With DFT (PBEsol), we obtain for Ga-site Sn (Sn$_{\mathrm{Ga}}$) in TlSe-type In$_{0.5}$Ga$_{0.5}$Se (I4/mcm) (on 1 of 8 sublattice sites) a density of states within about 0.4 eV of the Fermi energy of 0.100 states/eV per atom.

Calculations on Sn$_4$Ir$_3$ (R$\bar{3}$m) with PET-OMAD-S (machine-learned potential) yield a VRH shear modulus G of 48.96 GPa, a polycrystalline Young's modulus (Hill) of 131.9 GPa, an elastic stiffness constant C$_{11}$ of 183.8 GPa, an elastic stiffness constant C$_{12}$ of 128.1 GPa, an elastic stiffness constant C$_{13}$ of 107.9 GPa and an elastic stiffness constant C$_{33}$ of 239.6 GPa.

With DFT (PBEsol), we obtain for Hf substituting for Zr (site 2 of 3) in Zr2S3 (R-3) (1 in 16) a substitution energy of 0.20 eV.

With DFT (PBEsol), we obtain for the TaSi$_2$C$_3$ (110) surface (Cmc2$_1$) (14.7 Å thick) a WF of 3.45 eV.

With rMS-RPBEl, we obtain for a neutral P antisite on the S site (P$_{\mathrm{S}}$) in La$_3$P$_2$S (P$\bar{3}$m1) (54 atoms/cell) a density of states within about 0.4 eV of the Fermi energy of 0.282 states/eV per atom.

Calculations on a neutral vacant Pd site (Va$_{\mathrm{Pd}}$) in AlPd$_2$Ba (R$\bar{3}$m) (52 atoms/cell) with DFT (PBEsol) yield a density of states within about 0.4 eV of the Fermi energy of 0.477 states/eV per atom.

Calculations on a neutral Au antisite on the Ni site (Au$_{\mathrm{Ni}}$) (next to 2 Au, 4 Ni and 6 Zn) in Zn$_5$AuNi$_6$ (P2/m) (24 atoms/cell) with r2SCAN meta-GGA yield a density of states within about 0.4 eV of the Fermi energy of 0.376 states/eV per atom.

Calculations on Ti-site vanadium in Mo$_5$Nb$_2$Ti (I4/mmm) (on 1 of 4 sublattice sites) with HISS yield a density of states within about 0.4 eV of the Fermi energy of 0.598 states/eV per atom.

Calculations on the Ga$_2$InPtLa (100) surface (P4/nmm) (8.8 Å thick) with HSE06 hybrid DFT yield a WF of 3.99 eV.

Calculations on a neutral vacant P site (Va$_{\mathrm{P}}$) (site 4 of 4) in ordered NbAs$_{0.125}$P$_{0.875}$ (P1) (32 atoms/cell) with HSE06 hybrid DFT yield a theoretical gap between the highest occupied and lowest unoccupied levels of 0.000 eV.

With rMS-RPBEl, we obtain for a (110) slab of PbSbO$_2$I (ca. 11 Å thick, in the ordered crystal's own setting) an E$_{vac}$ − E$_{CBM}$ of 3.25 eV.

With vdW-DF-C09, we obtain for a sheet of Hf2ZrSnS8 (Pm) (2 layers) an ionisation energy of 6.56 eV.

Calculations on the Al$_4$FeSc$_2$Ge$_2$ (001) surface (I4/mmm) (9.4 Å thick) with TM yield a surface energy γ of 1.04 J/m2.

Calculations on vanadium on the Ta site in tetragonal TaCs2ClBr5 (I4mm) (1 in 4) with PBEsol+DMFT yield a largest screened d-shell local moment in the paramagnetic phase of 3.077 μ_B and a max. d-shell μ$_{inst}$ of 3.216 μ_B.

With DFT-LDA, we obtain for the BiInTe$_2$ (11$\bar{2}$0) surface (R3m) (6.6 Å thick) a theoretical min. direct gap of 0.511 eV.

With DFT (PBEsol), we obtain for HgCd$_2$SnSe$_4$ (I$\bar{4}$) an effective mass of electrons of 0.27 m_0.

With HSE06 hybrid DFT, we obtain for Sc2Ru3In (Cmmm) a density of states within about 0.4 eV of the Fermi energy of 0.584 states/eV per atom.

Calculations on ordered Ca$_3$Sn$_{0.5}$Si$_{0.5}$O (Fm$\bar{3}$m) with DFT (PBEsol) yield a VRH shear modulus G of 51.97 GPa, a polycrystalline Young's modulus (Hill) of 122.1 GPa, a Γ-point frequency of the computational cell's topmost phonon branch of 371.3 cm^-1, an energy of mixing ΔE$_{mix}$ (reference states: Ca$_3$SiO and Ca$_3$SnO, both in space group Imma) of 6.175 meV atom⁻¹, a Poisson's ratio from the Hill-averaged bulk and shear moduli of 0.175 and a polycrystalline longitudinal sound velocity of 6.318 km s⁻¹.

With DFT (PBEsol), we obtain for a neutral vacant Te site (Va$_{\mathrm{Te}}$) (site 7 of 10) in Pd$_3$VHfTe$_{10}$ (P1) (30 atoms/cell) an average outward displacement of the defect's nearest neighbors of 0.348 Å and a maximum host-atom displacement of 0.469 Å.

Calculations on Al$_3$CuAu$_2$Hf$_3$ (P$\bar{6}$2m) with r2SCAN+SOC (remark: doubtful: it includes the strain energy of another functional's geometry) yield a formation energy from the elements of -0.59 eV atom⁻¹.

With r2SCAN+D3(BJ)-ATM, we obtain for a neutral vacant Ti site (Va$_{\mathrm{Ti}}$) (11-fold site) in Ti$_5$Ge$_3$ (Fmmm) (32 atoms/cell) a density of states within about 0.4 eV of the Fermi energy of 0.974 states/eV per atom.

With rVV10, we obtain for TaPt$_3$TeSe$_7$ (Pm) a formation energy from the elements of -0.39 eV atom⁻¹.

With HSE06+D3(BJ), we obtain for SnHf$_2$S$_4$Se$_2$ (Cm) a theoretical largest energy gap near the Fermi level of 1.388 eV and a theoretical gap between the highest occupied and lowest unoccupied levels of 1.388 eV.

Calculations on a (0001) slab of In$_3$Ir$_2$ (roughly 11 Å in thickness, outermost In sites occupied by Ga) with optB88-vdW yield a density of states within about 0.2 eV of the Fermi energy of 0.504 states/eV per atom.